Formula; Space group; System; Functional; Remark; Result
orthorhombic Sc2AlN3; Pmmn; -; r2SCAN; -; "shear sound speed (polycrystalline) 6.172 km/s; Debye temperature from elastic constants 929.8 K"
Rh2Ir; Immm; -; r2SCAN; -; K0 315 GPa
orthorhombic CrMo2Os6Si3; Immm; on the lattice of CrMo2Fe6Si3; PBEsol; without LO-TO splitting; highest optical phonon frequency at Γ 487 cm-1
monoclinic MnRuBi4; P2/m; -; PBEsol; not the ground state; "density of states within about 0.2 eV of the Fermi energy 0.616 states/eV per atom; spin polarization near EF -42.39 %; modulus of rigidity (Hill average) 38.60 GPa; Hill-averaged Young's modulus 98.39 GPa; maximum atom-resolved spin moment 2.736 μB; Poisson's ratio (Voigt–Reuss–Hill average) 0.275"
orthorhombic Co4HfNbSi4; Cmmm; -; MACE-MPA-0 (machine-learned potential); -; "modulus of rigidity (Hill average) 106.3 GPa; Hill-averaged Young's modulus 272.0 GPa; Poisson's ratio (Voigt–Reuss–Hill average) 0.280; longitudinal sound speed in the polycrystalline material 6.628 km/s; shear sound speed (polycrystalline) 3.666 km/s; Debye temperature from elastic constants 517.1 K"
tetragonal ThSiSe; I4/mmm; -; HSE12s; -; density of states within about 0.2 eV of the Fermi energy 0.083 states/eV per atom
monoclinic NbW3Al4; Pm; -; HSE06; without LO-TO splitting; highest optical phonon frequency at Γ 355 cm-1
Sr2CaGaN3; P4/mmm; +1.8% shear strain between [110] and [001]; r²SCAN0; -; theoretical bandgap 1.22 eV
AlBiSe; P21/m; -2.4% uniaxial strain along [010]; HSE06+D3(BJ); -; mean atomic volume 27.2 Å^3/atom
trigonal SrRu2O6; P-31m; -0.8% biaxial strain in the (10-10) plane; GAM; -; lowest q = 0 optical phonon frequency ν_opt (minus sign if imaginary) 114.3 cm-1
Al2B2P3As; P3m1; -; PET-OMat-S (machine-learned potential); -; mean atomic volume 16.6 Å^3/atom
CsLiZnO2; I-4m2; -; r2SCAN; doubtful; harmonic mean of the directional hole effective masses 2.645 m0
cubic CaCu4In; F-43m; +0.75% uniaxial strain along [001]; HSE06; without LO-TO splitting; highest optical phonon frequency at Γ 232 cm-1
hexagonal TaZrCGe; P-6m2; -; TM; -; density of states within about 0.2 eV of the Fermi energy 0.525 states/eV per atom
tetragonal Mg2WRh3; P4/mmm; -; MACE-MPA-0 (machine-learned potential); -; enthalpy of formation -0.38 eV/atom
Na3AsS4; Pmn21; on the lattice of Ag3AsS4; PET-OMAD-S+D3(BJ) (machine-learned potential); without LO-TO splitting; highest optical phonon frequency at Γ 445 cm-1
rhombohedral CsNa2As; R-3m; -; PBEsol; -; "C44 5.49 GPa; Poisson's ratio (Voigt–Reuss–Hill average) 0.204; longitudinal sound speed in the polycrystalline material 2.847 km/s; shear sound speed (polycrystalline) 1.737 km/s; Debye temperature from elastic constants 177.4 K"
tetragonal YTi2Fe3; P4/mmm; -; PET-OMat-S (machine-learned potential); -; mean atomic volume 14.5 Å^3/atom
tetragonal Nb4RuMo3; P4/mmm; -; r2SCAN; -; mean atomic volume 16.5 Å^3/atom
tetragonal Fr2WOCl5; I4mm; +3% biaxial strain in the (001) plane; r2SCAN; doubtful: the average over energy may be far from the value at the Fermi level itself, and can even change the other way; density of states within about 0.2 eV of the Fermi energy 0.554 states/eV per atom
trigonal Mg2CdO3; P-3m1; +0.8% biaxial strain in the (10-10) plane; PBEsol; without LO-TO splitting; highest optical phonon frequency at Γ 572 cm-1
tetragonal CsNaPdH2; I4mm; +0.75% biaxial strain in the (001) plane; r²SCAN+D3(BJ)-ATM; doubtful; "average electronic part of the relative permittivity 6.647; long-wavelength index of refraction (isotropic average) 2.578"
Sr2Ir2GaSn; P4mm; -; r2SCAN; -; "calculated density 8.364 g cm⁻³; average nearest-neighbor distance ⟨dNN⟩ 2.789 Å; unit-cell edge length a 4.444 Å; length of lattice vector c 7.521 Å; average Sn-site bond length (4 nearest neighbors) 2.667 Å"
tetragonal ordered In0.5Ga0.5As0.5Sb0.5; P4mm; +1.5% biaxial strain in the (001) plane; r2SCAN; -; mean atomic volume 26.5 Å^3/atom
tetragonal CaRuO4; I4_1/a; -0.5% biaxial strain in the (001) plane; PBEsol+SOC; -; magnetic moment 0.00 Bohr magnetons per atom
Pt2AgB; P-3m1; -; mBEEF; -; "density of states within about 0.2 eV of the Fermi energy 0.244 states/eV per atom; avg. Fermi velocity vF 6.885 10⁵ m/s"
hexagonal WV2C2Si; P6_3/mmc; on the lattice of WTi2C2Si; HSE06; -; density of states within about 0.4 eV of the Fermi energy 0.642 states/eV per atom
orthorhombic MgScAlS4; Imma; -; DD-RSH-CAM; -; theoretical bandgap 2.59 eV
trigonal Mo3Se4Te2; P-3m1; -; PBEsol; doubtful: it includes the strain energy of another functional's geometry; enthalpy of formation -0.31 eV/atom
Cu2AlGaSe2Te2; C2; -; HSEsol+SOC; -; "harmonic mean of the directional hole effective masses 0.242 m0; modulus of rigidity (Hill average) 29.16 GPa; Hill-averaged Young's modulus 75.93 GPa; Γ-point frequency of the computational cell's topmost phonon branch 342.6 cm-1; formation energy referenced to the I212121 phases of CuAlSeTe and CuGaSeTe 0.750 meV per atom; Poisson's ratio (Voigt–Reuss–Hill average) 0.302"
LiO2Cl; C2/c; -; GAM; -; harmonic mean of the directional hole effective masses 2.892 m0
HfTi2AlB; P4/mmm; -; BEEF-vdW; -; mean atomic volume 16.7 Å^3/atom